According to DFT (r2SCAN), Y2CuSn (P2_1/m) has a nearest neighbours (Cu–Sn) of 2.75 Å and a nearest neighbours (Y–Cu) of 2.97 Å.
According to DFT (r2SCAN), TlAcF4 (I4_1/amd) has a nearest neighbours (Ac–F) of 2.53 Å and a nearest neighbours (Tl–F) of 2.82 Å.
At the DFT (r2SCAN) level, Al2O3 (P21/m) shows a nearest neighbours (Al–O) of 1.71 Å.
At the DFT (r2SCAN) level, Pt6GaSn (I-42m) shows a nearest neighbours (Pt–Ga) of 2.71 Å, a nearest neighbours (Pt–Sn) of 2.74 Å and a nearest neighbours (Pt–Pt) of 2.80 Å.
At the r2SCAN+rVV10 level, Tl3Y2BiSe6 (C2/m) shows a nearest neighbours (Y–Se) of 2.87 Å, a nearest neighbours (Bi–Se) of 2.94 Å and a nearest neighbours (Tl–Se) of 3.24 Å.
At the r2SCAN+U level, ordered Na0.5Li1.5FeTiP3O12 (R3) shows a nearest neighbours (P–O) of 1.52 Å, a nearest neighbours (Ti–O) of 1.87 Å, a nearest neighbours (Fe–O) of 1.96 Å, a nearest neighbours (Li–O) of 1.99 Å and a nearest neighbours (Na–O) of 2.49 Å.
According to r2SCAN+rVV10, KNaPdCl6 (P312) has a nearest neighbours (Pd–Cl) of 2.33 Å, a nearest neighbours (Na–Cl) of 2.73 Å and a nearest neighbours (K–Cl) of 3.08 Å.
At the DFT (r2SCAN) level, MgPd2Ga4 (P42/mnm) shows a nearest neighbours (Pd–Ga) of 2.51 Å and a nearest neighbours (Mg–Pd) of 2.83 Å.
At the DFT (r2SCAN) level, CsYbP2O7 (P2_1/c) shows a nearest neighbours (P–O) of 1.50 Å, a nearest neighbours (Yb–O) of 2.18 Å and a nearest neighbours (Cs–O) of 3.08 Å.
According to DFT (r2SCAN), Sc3Co2Sn7 (Cmmm) has a nearest neighbours (Co–Sn) of 2.39 Å and a nearest neighbours (Sc–Sn) of 3.14 Å.
According to DFT (r2SCAN), La2InSi2 (P4/mbm) has a nearest neighbours (Si–Si) of 2.36 Å, a nearest neighbours (In–Si) of 3.07 Å and a nearest neighbours (La–Si) of 3.16 Å.
At the r2SCAN+rVV10 level, Ra3Mg2Sb4 (C2/m) shows a nearest neighbours (Sb–Sb) of 2.85 Å, a nearest neighbours (Mg–Sb) of 2.87 Å and a nearest neighbours (Ra–Sb) of 3.54 Å.
At the DFT (r2SCAN) level, BaNi6Ga4 (P-6m2) shows a nearest neighbours (Ni–Ga) of 2.41 Å and a nearest neighbours (Ba–Ga) of 3.12 Å.
According to DFT (r2SCAN), K2CrH5 (P4/mmm) has a nearest neighbours (Cr–H) of 1.73 Å and a nearest neighbours (K–H) of 2.79 Å.
At the r2SCAN+rVV10 level, CuSn(NH3)2(OH)6 (P-1) shows a nearest neighbours (H–O) of 0.98 Å, a nearest neighbours (N–H) of 1.02 Å, a nearest neighbours (Cu–O) of 1.98 Å and a nearest neighbours (Sn–O) of 2.05 Å.
According to r2SCAN+rVV10, Na3GdI3Br3 (R3) has a nearest neighbours (Gd–Br) of 2.84 Å, a nearest neighbours (Na–Br) of 2.98 Å and a nearest neighbours (Gd–I) of 3.06 Å.
According to DFT (r2SCAN), TaZnGa2 (I-4m2) has a nearest neighbours (Ta–Ga) of 2.64 Å and a nearest neighbours (Zn–Ga) of 2.64 Å.
At the r2SCAN+rVV10 level, K8AuI3Br4 (R-3m) shows a nearest neighbours (K–Br) of 3.28 Å, a nearest neighbours (K–Au) of 3.39 Å and a nearest neighbours (K–I) of 3.45 Å.
According to r2SCAN+U, CoTi(SO4)3 (Cc) has a nearest neighbours (S–O) of 1.44 Å, a nearest neighbours (Ti–O) of 1.93 Å and a nearest neighbours (Co–O) of 2.06 Å.
According to DFT (r2SCAN), Na6BrCl5 (C2/m) has a nearest neighbours (Na–Cl) of 2.77 Å and a nearest neighbours (Na–Br) of 2.90 Å.
At the DFT (r2SCAN) level, Ti3Pd4Sn2 (P-3m1) shows a nearest neighbours (Pd–Sn) of 2.71 Å and a nearest neighbours (Ti–Pd) of 2.72 Å.
According to r2SCAN+rVV10, C11H6Fe3N2O8S2 (P-1) has a nearest neighbours (N–H) of 1.01 Å, a nearest neighbours (C–H) of 1.08 Å, a nearest neighbours (C–O) of 1.14 Å, a nearest neighbours (C–N) of 1.33 Å, a nearest neighbours (Fe–C) of 1.75 Å and a nearest neighbours (Fe–S) of 2.24 Å.
According to DFT (r2SCAN), YNi2GeP (I4mm) has a nearest neighbours (Ni–P) of 2.25 Å, a nearest neighbours (Ni–Ge) of 2.35 Å and a nearest neighbours (Y–Ge) of 3.03 Å.
At the r2SCAN+rVV10 level, Cs2Hg3S4 (Ibam) shows a nearest neighbours (Hg–S) of 2.36 Å and a nearest neighbours (Cs–S) of 3.52 Å.